With HSE06 on r2SCAN geometries, we obtain for a Ga atom (bonded to 5 O; to 4 O without the defect; 3.67 Å from the defect) at an O vacancy (charge 0; the missing O was bonded to 3 Ga; nearest metals Ga at 1.6 Å, Ga at 1.6 Å, Ga at 1.9 Å, Ga at 3.4 Å and Ga at 3.5 Å) in amorphous Ga2O3 (remark: such values missed their lab check; a learned potential made the glass) a ⁷¹Ga quadrupole coupling C_Q (eQV_zz/h) of -34.6 MHz.
Calculations on perovskite SrTiO3:Ba (3 Ba_Sr per 4 f.u.) (lowest arrangement found, (001) film clamped to the lattice of SrMoO3, space group Pm) with r2SCAN+rVV10 (remark: not checked against measurements; for one orientation of the dopants) yield an O weight at the valence band maximum (VBM) of 0.99, a Ti weight at the conduction band minimum (CBM) of 0.92 and an O weight at the conduction band minimum (CBM) of 0.06.
With ωB97M-V/C-PCM//B3LYP-D4, we obtain for germanium–hydrogen bond cleavage by HF in aqueous media for germanium modeled as a GeH(GeH3)2–H cluster (no further explicit waters, etchant at 1 mol/L, direct path with no adduct) (remark: this method missed its lab check; the change with temperature is unreliable; ωB97M-V's barriers for Ge and SiGe are far above those from measured etch rates) a log10(k_Eyring/s⁻¹) per bond at 80 °C with 1 mol/L etchant of -15.1.
Calculations on cerium-doped ZrO2, monoclinic P21/c polymorph, 9.38% cation-site doping (cell and ions relaxed to zero stress, single Zr29Ce3O64 SQS cell) with HSE06 yield a ⟨ε^S⟩, static relative permittivity of 20.4, a lowest eigenvalue of the clamped static dielectric tensor of 17.7, an ε2^S (static, ε1^S ≤ ε2^S ≤ ε3^S, principal values) of 21.0 and a largest principal static εr at constant strain of 22.7.
With r2SCAN+rVV10, we obtain for tetrakis(dimethylamido)hafnium adsorbed on a full inhibitor layer of thiophene (bound by thiophene → C4H4S*; 2.5 per nm²) on bare Ru(0001) (1.57 nm² cell) a closest Hf···S contact, Hf of the molecule to S of an inhibitor of 3.14 Å, a vertical position of the precursor's Hf atom relative to the topmost non-hydrogen atom of the unperturbed layer, positive above of 2.6 Å and a net charge of the adsorbed molecule by Bader charge analysis of 0.00 e.
With HSE06, we obtain for a nitrogen interstitial defect (N_i) in rock-salt MgO (Δμi = 0 for all elements, relative to the elemental phases) (remark: a lower state may be missing; not checked against measurements) a defect formation enthalpy with the Fermi energy at midgap of 6.47 eV, a favoured charge state with the Fermi energy at the middle of the band gap of 0.00 e, a formation energy in the +3 charge state with the Fermi level at the valence band maximum of 2.87 eV, a formation energy in the +1 charge state with the Fermi level at the valence band maximum of 4.08 eV, a formation energy in the 0 charge state with the Fermi level at the valence band maximum of 6.47 eV and a formation energy in the -1 charge state with the Fermi level at the valence band maximum of 10.32 eV.
With HSE06, we obtain for In2Zr (space group I4_1/amd) (structure optimized with r2SCAN) a ballistic conductance per unit area across the (001) plane of 0.254 ×10¹⁵ S/m², a ballistic conductance per unit area across the (100) plane of 0.326 ×10¹⁵ S/m², a ballistic conductance per unit area across the (110) plane of 0.328 ×10¹⁵ S/m², a ballistic conductance per unit area across the (101) plane of 0.323 ×10¹⁵ S/m² and a ballistic conductance per unit area across the (111) plane of 0.327 ×10¹⁵ S/m².
With ωB97M-V/SMD//B3LYP-D4, we obtain for the cleavage of the W–O bond by aqueous Cl⁻ in the WO2(OH)-OWO2OH cluster model of WO3 (microsolvated by 3 extra waters, 1 mol/L etchant, metal binds the entering ligand first) (remark: this method missed its lab check; the metal has fewer neighbors than in many solids, so may react far more easily than its film; the metal may hold too few waters; ωB97M-V's barriers on metals are below measured ones; forms with a further bridge, which can be much lower, were left out) a Gibbs free energy barrier at 25 °C (largest rise from the reactants or any preceding minimum) of 43.2 kJ mol⁻¹ and a log10(k_Eyring/s⁻¹) per bond at 25 °C with 1 mol/L etchant of 5.2.
Calculations on HfI4 adsorbed on a full inhibitor layer of ethanol (bound by EtOH → C2H5O* + ½ H2; 4.7 per nm²) on bare Cu(111) (1.48 nm² cell, gas at 10 Pa) with transition-state theory on rev-vdW-DF2//r2SCAN+rVV10 (remark: not checked against measurements; with estimated vibrations) yield a log10(θ) at adsorption-desorption equilibrium for the intact molecule, 250 °C, reactions ignored of -10.9.
Calculations on a wurtzite Al0.67Sc0.33N(0001) thin-film capacitor with its top and bottom Pt(111) electrodes shorted together (8 cation planes thick, ordered alloy with zigzag chains of the rarer cation, fcc Pt strained to fit the film, single domain, with 1 N added for each outermost cation at its top interface) with TASK on r2SCAN+rVV10 geometries (remark: not checked against measurements; an interface reacted) yield a difference in average electron barrier height of the two interfaces (polarization up minus down) of -0.49 eV.
With B3LYP-D4/C-PCM, we obtain for the first transition state in the aqueous cleavage of the Si-O bond of Si(CH3)(OH)2-OSiH3 (a cluster model of a low-k organosilicate) by H2F3⁻ (3 further explicit waters, etchant at 1 mol/L, associative path; at this point: Si-F forms and H transfer) a Si(central)–O(leaving) bond length of 1.652 Å, an imaginary frequency magnitude of 122 cm-1, a Si-F distance (forming bond) of 2.130 Å and an angle of the bond being formed to the leaving-group bond of 83 degrees.
With transition-state theory on r2SCAN+rVV10, we obtain for the reaction Ru(PhEt)(Et-chd) → Ru(PhEt)* + Et-chd* (Ru(PhEt)(Et-chd) = (1-ethyl-1,4-cyclohexadiene)(ethylbenzene)ruthenium) at a full inhibitor layer of butanethiol (bound by BuSH → C4H9S* + ½ H2; 5.6 per nm²), less one molecule per cell, on bare TiN(100) surface (surface cell area 1.78 nm², p = 10 Pa) (remark: not checked against measurements; a structure isn't fully relaxed; from a constrained structure, not a true saddle; the final products' energy is unknown; the reference layer relaxed to a lower form; with estimated vibrations) a log10 of the net rate per site in s⁻¹ at 150 °C, ignoring competing reactions of -49.7, a log10 of the net rate per site in s⁻¹ at 250 °C, ignoring competing reactions of -40.5 and a log10 of the net rate per site in s⁻¹ at 350 °C, ignoring competing reactions of -34.2.
Calculations on a Zn atom (bonded to 4 O; to 5 O without the defect; 2.67 Å from the defect) at an O vacancy holding two H (charge 0; as two H on metals; the missing O was bonded to 2 In, 1 Ga and 1 Zn; nearest metals In at 1.6 Å, Ga at 1.8 Å, Zn at 2.7 Å, In at 3.3 Å and Ga at 3.8 Å) in a-InGaZnO (In:Ga:Zn = 1:3:2) with LAK on r2SCAN geometries (remark: such values missed their lab check; a learned potential made the glass; the structure isn't a minimum in HSE06; includes a lasting rearrangement of the glass) yield a ⁶⁷Zn quadrupolar coupling constant C_Q of 29.7 MHz.
Calculations on substitutional N at the O site in a-InGaZnO with In:Ga:Zn = 3:1:2 (on O site, pre-defect bond distances 1.95 Å to Ga and 2.08/2.19/2.27 Å to In) with r2SCAN (remark: a learned potential made the glass; not checked against measurements, and a related check on crystals missed; the RPA puts such levels lower in energy; one site in one model) yield a charge-state transition level (-1/+1) under the CBM of 0.41 eV.
With ωB97M-V//ωB97X-D3(BJ), we obtain for Cl loss from Si2HCl5⁺ to give SiHCl2SiCl2⁺ in the gas phase (parent molecule: pentachlorodisilane) (remark: not checked against measurements) an energy change on dissociation at 0 K of 2.32 eV.
Calculations on polar orthorhombic (Pca21) HfO2 with Al on 6.25% of the cation sites and compensating vacancies on 1.56% of the O sites ((111) film at 0% biaxial strain, one quasi-random Hf30Al2O63 cell, single domain, axis 1 the long one and 3 along the polarization as counted from fluorite) with r2SCAN (remark: not checked against measurements) yield a piezoelectric coefficient e33 of -1.28 C m⁻², a piezoelectric coefficient e31 of -2.02 C m⁻², a piezoelectric coefficient e32 of -1.51 C m⁻², a piezoelectric coefficient e15 of -0.37 C m⁻² and a piezoelectric coefficient e24 of 0.83 C m⁻².
Calculations on CH3OH adsorbed on Al-terminated Al3Ti(110) with rev-vdW-DF2 (remark: this method missed its lab check) yield a chemisorption or physisorption energy (negative if bound) of -0.69 eV and a ΔE_form with CH4, H2O and H2 gases as the energy reference of 0.48 eV.
Calculations on a C atom (in C2H5; bonded to 2 H and C, and to 3 W of the surface; one of 2 alike) of reacted AlEt3 (split into C2H5Al (on W) and 2 × C2H5 (on W)) on clean W(110) (areal coverage of 0.88 per square nanometer) with r2SCAN ΔSCF on r2SCAN+rVV10 geometries (remark: its lab check passed, but had no case like this; other products may be lower) yield a C 1s binding energy (referenced to the Fermi level, calibrated to one measured line) of 284.98 eV.
Calculations on a sulfur–tin defect pair (S_Si–Sn_Si) in diamond cubic Si (N↑ − N↓ equivalent to 0 μB at q = +2 and 1 μB at q = +1) with DD-r2SCAN (remark: other motions may carry the capture; such barriers missed their lab check, and real ones can be far lower) yield a Marcus barrier for electron capture in charge state +2 of 2.16 eV.
With TASK, we obtain for HfIr3 (space group Pm-3m) (remark: not checked against measurements) a combined area of the spin-up and spin-down Fermi surfaces of 36.3 Å⁻², a ⟨vF⟩ of 6.65 ×10⁵ m/s and a density of states at the Fermi level of 0.611 states/(eV atom).
Calculations on the reaction O-H* + SiH3(NiPr2) → O-SiH2(NiPr2)* + H2 (first ligand exchange) on a-SiO2 at a surface coverage of 4.1 OH/nm² (simulation box cross-sectional area: 1.45 nm2) with HSE06-D3(BJ)//r2SCAN+rVV10 (remark: one patch of a glass that a learned potential made) yield a theoretical pre-reaction bandgap of the thin slab with surface states included of 7.32 eV, a highest occupied level of the slab relative to the vacuum level before the reaction of -9.09 eV, an energy of the slab's lowest unoccupied state relative to the vacuum level before reaction of -1.78 eV, a theoretical transition-state bandgap of the thin slab with surface states included of 5.13 eV, a theoretical energy gap of the reacted thin slab including surface states once any gaseous product has left of 4.94 eV and an E_HOMO (slab, vs. vacuum, after reaction, any gas product removed) of -6.51 eV.
With DD-PBE0, we obtain for N on O's site in amorphous InGaZnO4 of low density (4.75 g/cm³) (at an O site originally bonded to Ga at 1.86 Å, Ga at 1.89 Å, In at 2.23 Å) (remark: a learned potential made the glass; not checked against measurements, and a related check on crystals missed; one site in one model; includes a lasting rearrangement of the glass) a charge-state transition level (-1/+1) under the CBM of 1.62 eV and a charge-state transition level (-1/+1) referenced to the VBM of 2.63 eV.
Calculations on one Al atom on a free-standing GaSe monolayer missing one Se atom from its upper face with HSE06+rVV10 on r2SCAN+rVV10 geometries (remark: not checked against measurements; may not be converged; a trap on the path costs more to leave; from below, a trap on the path costs more to leave) yield a crossing barrier from the upper face to the lower face, with the landed adatom as initial state of 1.81 eV and a ΔE‡ for upward passage through the sheet, relative to the landing site on the lower face of 1.50 eV.
Calculations on Al(C2H5)2Cp adsorbed on Al/Ir-terminated IrAl(110) with detailed balance with unit sticking on RPBE//rev-vdW-DF2 (remark: the same calculation in rev-vdW-DF2 missed its lab check on binding energies) yield a desorption rate constant at 200 °C, log10(k/s⁻¹) of 9.5, a desorption rate constant at 300 °C, log10(k/s⁻¹) of 11.5 and a desorption rate constant at 400 °C, log10(k/s⁻¹) of 13.0.